Task: estimate the DFT-PBEsol result for the neutral Fe_Ir defect in Hf2FeIr (P4/mmm, tetragonal) (simulation box of 32 atoms).
Answer: average DOS within approximately ±0.4 eV of the Fermi level 0.623 states/eV per atom, spin polarization near the Fermi level 33.31 % and largest atomic spin magnetic moment 0.968 Bohr magnetons

Q: What does DFT-HSE06 give for Cd substituting for Sn in La3NiSn (P63/mmc) (1 in 6)?
A: The substitution energy E_sub is 0.7 eV.

Task: estimate the HSE06+D3 result for a 2D sheet of Sb2SSeTe (Cm, monoclinic) (2 layers thick) (remark: doubtful).
Answer: ionization potential (IP) 5.7 eV

Q: What does DFT-HSE06 give for a neutral Al vacancy (site 2 of 4) in In2Al4P5Sb (Cm) (36-atom cell)?
A: The computed ε(lowest unoccupied) − ε(highest occupied) is 0.633 eV, the net μ_spin per cell is 1 Bohr magnetons and the largest atomic spin magnetic moment is 0.335 Bohr magnetons.

Task: estimate the DFT-PBEsol result for the (110) surface of ZrTi2C3 (I4/mmm) (8.9 Å film).
Answer: specific surface energy 1.7 J/m2

Task: estimate the DFT-r2SCAN result for Fe7Rh (R-3m, rhombohedral).
Answer: average DOS within approximately ±0.4 eV of the Fermi level 0.645 states/eV per atom, spin polarization near the Fermi level -52.44 % and largest atomic spin magnetic moment 2.891 Bohr magnetons

Task: estimate the optB88-vdW result for Pb substituting for Pt (next to 3 Al and 5 Ru) in Ru3Pt4NiAl4 (Cm) (1 in 12).
Answer: average DOS within approximately ±0.4 eV of the Fermi level 0.728 states/eV per atom

Task: estimate the mBEEF result for a Rb2AuCl(10-10) slab (R-3m, rhombohedral) (6.8 Å slab) (remark: doubtful: it includes the strain energy of another functional's geometry).
Answer: specific surface energy 0.3 J/m2